First-principles data

crystal  symmetry  theory  result
Tl2Te3  C2/c  r2SCAN+rVV10  ⟨V_Bader⟩(Tl) 30.3 Å^3; ⟨V_Bader⟩(Te) 35.4 Å^3
Ho5Co2Bi  I4/mcm, no. 140  r2SCAN  average volume per atom 24.3 Å^3/atom
Eu2RhAl4Ge2  I4/mmm, no. 139  r2SCAN  number of electrons in occupied 5d states per Eu atom 1.8; occupied Eu 5d band center relative to the Fermi level -2.88 eV; number of electrons in occupied 4f states per Eu atom 6.8; occupied Eu 4f band center relative to the Fermi level -0.42 eV; number of electrons in occupied 4d states per Rh atom 8.5; occupied Rh 4d band center relative to the Fermi level -3.34 eV
RbHgPuS3  Cmcm  r2SCAN+rVV10  hole effective mass along c 1.5 m₀; hole effective mass along [100] 5.3 m₀